First-principles data

* Rh3Cd2Sb (P-3m1), on the lattice of Rh3Zn2Sb: hybrid DFT (HSE06) calculated band gap 0.00 eV
* hafnium germanate (HfGeO4) (Cmmm, no. 65), +1% (001) biaxial strain: DD-r2SCANH calculated band gap 4.15 eV
* NbPS (Immm, no. 71): hybrid DFT (HSE06) calculated band gap 0.00 eV [experiment: band gap 0 eV (a metal, no gap)]
* high-temperature tetragonal niobium oxyphosphate: DFT-LDA calculated band gap 3.22 eV
* RuGa2 (Fddd), at 1.5 GPa: MS2 calculated band gap 0.22 eV [experiment: RuGa2 (Fddd) at ambient pressure: optical gap 0.85 eV (298 K)]
* YZrF6 (Fm-3m, no. 225), uniaxial [110] strain of +1.5%: DFT-LDA calculated band gap 0.00 eV
* Lu2S3 (R-3): DFT (r2SCAN) calculated band gap 2.61 eV [experiment: Lu2S3 (corundum, R-3c): band gap 3.18 eV]
* SrSc2In3 (P4/mmm, no. 123): HISS calculated band gap 0.00 eV
* Hg3Zn3Se3STe2 (Cm, no. 8): hybrid DFT (HSE06) calculated band gap 0.81 eV
* Rb2MgCdF6 (Fm-3m, no. 225), +1.5% (001) biaxial strain: DFT (r2SCAN) calculated band gap 5.92 eV
* FeCoTe2 (P-3m1, no. 164): rev-vdW-DF2 calculated band gap 0.00 eV
* Ba2TlTaO6 (Fm-3m), -1.6% uniaxial strain along [001]: r2SCANh calculated band gap 3.82 eV
* Mg2CdBN3 (P63/mmc, no. 194): DFT (PBEsol) calculated band gap 0.00 eV
* AlScN2 (C2/m, no. 12), +3% (100) biaxial strain: DFT (r2SCAN) calculated band gap 1.20 eV
* Cs3TaS2Se2 (Fmm2, no. 42), -2% (001) biaxial strain: hybrid DFT (HSE06) calculated band gap 3.43 eV
* HgSe (Pnma): BEEF-vdW calculated band gap 0.29 eV [experiment: HgSe (F-43m): band gap 0.0 eV (zero-gap material)]
* RbHgScF6 (P312, no. 149), uniaxial [11-20] strain of +2.4%: SOGGA11-X calculated band gap 7.69 eV
* SrPbCu4O4 (I-4m2, no. 119): r2SCAN+rVV10 calculated band gap 1.60 eV
* B4PAs2Sb (Pmm2, no. 25), +1% (100) biaxial strain: GLLB-SC calculated band gap 0.93 eV
* Fe8SbAs3 (I4mm, no. 107): hybrid DFT (HSE06) calculated band gap 0.00 eV
* SrScSb (I4/mmm): DFT (PBEsol) calculated band gap 0.00 eV
* ScBi2SbS6 (P1, no. 1), uniaxial [001] strain of +2.4%: hybrid DFT (HSE06) calculated band gap 2.41 eV
* InGaMgO4 (Imma): DFT-LDA calculated band gap 2.14 eV
* La2Ge2Te (R-3m, no. 166): HSEsol+SOC calculated band gap 0.00 eV